Simulation summary

Calculations on Si$_{\mathrm{Y}}$-O$_{\mathrm{i}}$ in cubic yttria [Ia-3] (charge-state-specific ground-state geometry) with r2SCAN meta-GGA (remark: not checked against measurements) yield a charge-state +1 relaxation volume, Fermi level pinned to the valence band edge of -3.6 Å^3, a relaxation volume ΔV$_{rel}$ of the +1 charge state, Fermi energy at the conduction band edge of 0.8 Å^3, a lowest (most negative or least positive) strain derivative of the formation energy among defect orientations, (001) biaxial tension, charge state +1, Fermi level at the valence band maximum of 20 meV/%, a max. slope of formation energy vs. (001) biaxial tensile strain across orientational variants of the defect, q = +1, E$_F$ = VBM of 48 meV/%, a rate of change of the formation energy with uniaxial-stress tensile strain along [110], q = +1, Fermi energy at the valence band edge, lowest value over orientations of -32 meV/% and a formation energy change per unit tensile strain under [110] uniaxial stress, highest value over orientations, q = +1, E$_F$ at the valence band maximum of 57 meV/%. Calculations on Si$_{\mathrm{In}}$-v$_{\mathrm{In}}$ in indium(III) phosphide (charge-state-specific ground-state geometry) with HSE06 hybrid DFT yield a charge-state -2 relaxation volume, Fermi level pinned to the valence band edge of -36.6 Å^3, a relaxation volume ΔV$_{rel}$ of the -2 charge state, Fermi energy at the conduction band edge of -64.9 Å^3, a lowest (most negative or least positive) strain derivative of the formation energy among defect orientations, (001) biaxial tension, charge state -2, Fermi level at the valence band maximum of 118 meV/%, a max. slope of formation energy vs. (001) biaxial tensile strain across orientational variants of the defect, q = -2, E$_F$ = VBM of 162 meV/%, a rate of change of the formation energy with uniaxial-stress tensile strain along [110], q = -2, Fermi energy at the valence band edge, lowest value over orientations of 44 meV/% and a formation energy change per unit tensile strain under [110] uniaxial stress, highest value over orientations, q = -2, E$_F$ at the valence band maximum of 81 meV/%. Calculations on Sc on Ga's site next to a vacancy of N in wurtzite GaN [P63mc] (in its lowest form at each charge) with r2SCAN meta-GGA (remark: not checked against measurements) yield a relaxation volume ΔV$_{rel}$ of the 0 charge state of 2.3 Å^3, a strain derivative of the formation energy in charge state 0 under tensile biaxial strain in the (001) plane of -80 meV/%, a lowest slope of formation energy vs. tensile strain among defect orientations, uniaxial stress along [100], charge 0 of -50 meV/% and a strain sensitivity of the defect formation energy under [100] uniaxial tensile stress, signed maximum over orientations (q = 0) of -14 meV/%. Calculations on La$_{\mathrm{Zr}}$-v$_{\mathrm{O}}$ in HZO [Pc] (ordered alloy, ground-state structure in each charge state) with r2SCAN meta-GGA (remark: not checked against measurements) yield a charge-state +1 relaxation volume, Fermi level pinned to the valence band edge of 7.7 Å^3, a relaxation volume ΔV$_{rel}$ of the +1 charge state, Fermi energy at the conduction band edge of 9.8 Å^3, a dE_f/dε_∥ ((001) biaxial strain, tension positive, charge state +1, E$_F$ = E$_{VBM}$) of -108 meV/% and a formation energy change per unit tensile strain under [100] uniaxial stress, q = +1, E$_F$ at the valence band maximum of -71 meV/%. With HSE06 hybrid DFT, we obtain for Y on Al's site next to interstitial N in wurtzite AlN [P63mc] (in its lowest form at each charge) (remark: not checked against measurements) a relaxation volume ΔV$_{rel}$ of the 0 charge state of 21.6 Å^3, a strain derivative of the formation energy in charge state 0 under tensile biaxial strain in the (001) plane of -609 meV/%, a lowest slope of formation energy vs. tensile strain among defect orientations, uniaxial stress along [100], charge 0 of -227 meV/% and a strain sensitivity of the defect formation energy under [100] uniaxial tensile stress, signed maximum over orientations (q = 0) of -211 meV/%. Calculations on Sr on Hf's site next to a vacancy of O in HfO2 [Pca21] (in its lowest form at each charge) with DD-r2SCAN (remark: not checked against measurements) yield a charge-state -1 relaxation volume, Fermi level pinned to the valence band edge of 9.4 Å^3 and a relaxation volume ΔV$_{rel}$ of the -1 charge state, Fermi energy at the conduction band edge of 7.5 Å^3. Calculations on Cl$_{\mathrm{C}}$-N$_{\mathrm{C}}$ in 4H-silicon carbide (charge-state-specific ground-state geometry) with HSE06 hybrid DFT (remark: not checked against measurements) yield a relaxation volume ΔV$_{rel}$ of the 0 charge state of 13.3 Å^3, a strain derivative of the formation energy in charge state 0 under tensile biaxial strain in the (001) plane of -376 meV/%, a lowest slope of formation energy vs. tensile strain among defect orientations, uniaxial stress along [100], charge 0 of -259 meV/% and a strain sensitivity of the defect formation energy under [100] uniaxial tensile stress, signed maximum over orientations (q = 0) of -84 meV/%. Calculations on Co$_{\mathrm{i}}$ in cubic boron arsenide (at the energy minimum of the migration path) with DD-r2SCAN (remark: not checked against measurements) yield a relaxation volume ΔV$_{rel}$ of the 0 charge state of 7.9 Å^3. With r2SCAN meta-GGA, we obtain for Ar bound to the Rh vacancy in rhodium silicide [Pnma] (Ar with 3 Rh and 5 Si neighbors, host Si shifted to off-lattice positions) (remark: rough, from a coarse k-mesh) a V$_{rel}$ of 13.9 Å^3. With DD-r2SCAN, we obtain for Hf$_{\mathrm{La}}$-v$_{\mathrm{O}}$ in A-lanthana (charge-state-specific ground-state geometry) (remark: not checked against measurements) a charge-state +1 relaxation volume, Fermi level pinned to the valence band edge of -3.3 Å^3, a relaxation volume ΔV$_{rel}$ of the +1 charge state, Fermi energy at the conduction band edge of -2.9 Å^3, a dE_f/dε_∥ ((001) biaxial strain, tension positive, charge state +1, E$_F$ = E$_{VBM}$) of 99 meV/%, a rate of change of the formation energy with uniaxial-stress tensile strain along [100], q = +1, Fermi energy at the valence band edge, lowest value over orientations of -7 meV/% and a formation energy change per unit tensile strain under [100] uniaxial stress, highest value over orientations, q = +1, E$_F$ at the valence band maximum of 58 meV/%. With RPBE, we obtain for Ag on Ni's site next to a vacancy of Ni in Ni [Fm-3m] (in the lowest form on its migration path) (remark: this method missed its lab check) a V$_{rel}$ of 3.2 Å^3. Calculations on Hf$_{\mathrm{Al}}$-Mg$_{\mathrm{Al}}$ in theta-aluminum oxide (charge-state-specific ground-state geometry) with HSEsol (remark: not checked against measurements) yield a charge-state +1 relaxation volume, Fermi level pinned to the valence band edge of 16.4 Å^3 and a relaxation volume ΔV$_{rel}$ of the +1 charge state, Fermi energy at the conduction band edge of 23.6 Å^3.